Q: What does DFT-PBEsol give for CuAuInSn<sub>2</sub> (space group P3m1)?
A: The lowest zone-centre optic mode frequency (negative when imaginary) is 58.64 cm-1.

Q: What does DFT-PBEsol give for SrYFe2O5 (space group P4/mmm)?
A: The lowest zone-centre optic mode frequency (negative when imaginary) is 83.19 cm-1.

Task: estimate the PET-OMat-S (machine-learned potential) result for TiNb<sub>2</sub>Pb (space group P4<sub>2</sub>/mmc).
Answer: lowest zone-centre optic mode frequency (negative when imaginary) 62.55 cm-1

Task: estimate the PET-OMat-S (machine-learned potential) result for Hg<sub>2</sub>InAlCl<sub>4</sub> (space group Cm) (remark: doubtful: it relaxed to a cell whose proportions differ from the given one's by over 8%).
Answer: lowest zone-centre optic mode frequency (negative when imaginary) 12.17 cm-1

Task: estimate the DFT-PBEsol result for Mg<sub>2</sub>Fe<sub>3</sub>Al (space group R-3m).
Answer: lowest zone-centre optic mode frequency (negative when imaginary) 147.5 cm-1

Task: estimate the PET-OMat-S (machine-learned potential) result for Fe2CoPt3 (space group Cmmm).
Answer: lowest zone-centre optic mode frequency (negative when imaginary) 74.58 cm-1

Q: What does MACE-MPA-0 (machine-learned potential) give for layered LiCrO2 (space group R-3m) (remark: not the ground state)?
A: The lowest zone-centre optic mode frequency (negative when imaginary) is 152.4 cm-1.

Q: What does DFT-PBEsol give for 6H-Ba<sub>4</sub>Ta<sub>2</sub>O<sub>9</sub> (space group P6<sub>3</sub>/m) (-1.2% [1-100] uniaxial strain)?
A: The lowest zone-centre optic mode frequency (negative when imaginary) is 37.18 cm-1, the ⟨ε<sub>∞</sub>⟩ is 3.946 and the long-wavelength index of refraction (isotropic average) is 1.987.

Q: What does DFT (r2SCAN) give for Zn<sub>2</sub>Si<sub>2</sub>Bi<sub>3</sub>Sb (space group C2)?
A: The lowest zone-centre optic mode frequency (negative when imaginary) is 40.89 cm-1.

Q: What does PET-OMat-S (machine-learned potential) give for Bi<sub>2</sub>SbSe<sub>4</sub> (space group Imma)?
A: The lowest zone-centre optic mode frequency (negative when imaginary) is -88.73 cm-1.

Q: What does DFT (r2SCAN) give for FePt<sub>2</sub>Co (space group Pmmm)?
A: The lowest zone-centre optic mode frequency (negative when imaginary) is 68.56 cm-1.

Task: estimate the PET-MAD-S 1.6 (machine-learned potential) result for Ta<sub>2</sub>Ti<sub>2</sub>BiSb (space group I4mm).
Answer: lowest zone-centre optic mode frequency (negative when imaginary) 64.84 cm-1

Q: What does PET-OMAD-S (machine-learned potential) give for BeZn3S3Se (space group P3m1)?
A: The lowest zone-centre optic mode frequency (negative when imaginary) is 55.54 cm-1.

Q: What does rev-vdW-DF2 give for TiPo (space group P6<sub>3</sub>/mmc)?
A: The lowest zone-centre optic mode frequency (negative when imaginary) is 69.88 cm-1.

Q: What does DFT (r2SCAN) give for UIrGa<sub>5</sub> (space group P4/mmm) (+1.5% [100] uniaxial strain, lateral dimensions fixed)?
A: The lowest zone-centre optic mode frequency (negative when imaginary) is 97.47 cm-1.

Task: estimate the DFT (r2SCAN) result for CsKNaP (space group P-3m1).
Answer: lowest zone-centre optic mode frequency (negative when imaginary) 42.58 cm-1